Calculated properties

Interstitial Ni in α-Al2O3 in R-3c (charge +2, spin 1, about S6 symmetry, nucleus: Ni with 6 O at 1.97 Å and 2 Al at 2.24 Å, part of the defect and with the most spin) was studied in r²SCAN on HSE06 geometries (remark: not checked against measurements), where its nickel-61 quadrupolar coupling constant CQ equals 1.71 MHz.

Vacancy-assisted indium migration in CNb in Fm3̄m (substituting for Nb, as a complex with a vacant Nb site) was studied in PBEsol on r²SCAN geometries (remark: the same calculation in r2SCAN missed its lab check; the ideal crystal is unstable in this method; an upper bound), where its activation energy of diffusion at a fixed vacancy concentration equals 3.82 eV.

The band of the rock of CH3 bonded to Si (mixed with the antisymmetric Si-C stretch of CH3 bonded to Si; the 2nd highest in wavenumber of 3 such; 2 modes per cell) at the reacting site after the step O-H* + SiMe3(NMe2) → O-SiMe3* + HNMe2 on β-Si3N4(0001) with 6.0 OH and 6.0 NH per nm² (1.5 nm² cell) was studied in r²SCAN+rVV10 (remark: such values missed their lab check in r2SCAN+rVV10; the product may have lower forms), where its ω_harm (lowest mode of the band) equals 760 cm-1 and its highest harmonic normal-mode frequency within the band equals 768 cm-1.

The reaction Zr(SCH3)3* + CH3SH(g) → Zr(SCH3)4* + H* (on O) at a top Zr atom (originally bonded to 6 O) on clean m-ZrO₂(1̄11) (1.33 nm² supercell) was studied in r²SCAN+rVV10 (remark: not checked against measurements; a state may be metastable), where its reaction energy of the ligand's uptake equals -0.92 eV.

Within r²SCAN + transition-state theory with a kT/h prefactor, an O vacancy near the interface of amorphous SiO2 on β-Ga2O3(-201) (5.1 Å into the amorphous SiO2 from interface 1, total charge 0, reaction: Si-Si + H2 → Si-H + H-Si) (remark: one path at one site in one model; the reactants have a lower arrangement; not checked against measurements) is found to have a log10 kf (kf in s⁻¹, ZPE-corrected) at 125 °C of -9.0 and a log10 kf (kf in s⁻¹, ZPE-corrected) at 400 °C of 0.2.

Within r²SCAN with HSE06 band edges, cerium incorporated on the gallium sublattice in ordered Ga₀.₇₅Al₀.₂₅P in P4̄3m (ordered alloy, at the chemical-potential limit that minimizes the defect formation energy, μ_Ce = -3.47 eV and μ_Ga = -0.95 eV referenced to the elements) (remark: not checked against measurements) is found to have a formation energy at the VBM for charge state +1 of 2.59 eV, a formation energy at the VBM for charge state 0 of 3.03 eV, a formation energy at the VBM for charge state -1 of 5.69 eV and a defect formation energy with EF halfway between the VBM and CBM of 3.03 eV.

Within r²SCAN+rVV10, atomic N adsorbed on α-cristobalite SiO2(101) with 4.9 Si-H per nm² (coverage 0.61 per nm²) (remark: not checked against measurements; at best metastable, as a reacted form is lower in r2SCAN+rVV10; a bond of the surface opens) is found to have an electronic adsorption energy ΔE_ads, exothermic negative of -0.33 eV and a binding energy relative to ½ N₂ (negative = more stable than ½ N₂) of 4.46 eV.

A Zn atom (bonded to 4 O at 1.95 to 2.03 Å) (the higher in coupling of 2 such) in amorphous oxide of In and Zn in the atomic ratio 1:2 (defect-free quenched configuration #3) was studied in LAK on r²SCAN geometries (remark: such values missed their lab check; a learned potential made the glass), where its C_Q(⁶⁷Zn) equals 17.6 MHz.

Within harmonic transition-state theory on optB88-vdW//rev-vdW-DF2, the reaction RhCp(CO)2* → RhCp(CO)* + CO* on Rh(211) precovered with 11.2 H per nm² (supercell area of 1.78 nm²) (remark: the same calculation in rev-vdW-DF2 missed its lab check on clean surfaces' barriers; may be too fast, as any rise to the separated fragments isn't counted) is found to have a base-10 logarithm of the reaction probability per incident gas molecule at 300 °C, if not blocked by the layer of 0.0.

Within DFT-HSE06, (CF)_S in free-standing monolayer 2H-WS₂ (remark: not checked against measurements) is found to have a formation energy when neutral (from graphite, F2 gas and α-S) of 0.91 eV.

Within HSE06 (partly with r²SCAN force constants) + T-matrix, lead incorporated on the zinc sublattice in GaInO₄Zn in R3m (ordered host, defect in charge state +2) (remark: not checked against measurements; the defect's scattering is probably a little low; a charged defect's resonance can depend on the cell's size; the real, disordered material conducts heat much less well) is found to have a lowest resonant phonon-scattering frequency, sharp or broad, from the scattering phase shifts of 2.2 THz.

cyclo[CCCCHCH]/Ru(101̄5) with 8.9 O/nm² preadsorbed (supercell area of 1.35 nm²) was studied in rev-vdW-DF2 (remark: this method missed its lab check on clean surfaces; the layer rearranges into a higher form than its reference, and a lower one may exist; the search may have missed a lower arrangement of the layer), where its formation energy ΔEf with respect to gaseous CH₄ and H₂ equals 6.86 eV and its change in E_ads with respect to the pristine surface (positive = less strongly bound) equals 1.48 eV.